Calculated properties

compound	space group	functional	atomic volume [Å^3/atom]
triclinic In2AlGaSe6	P1	r2SCAN	28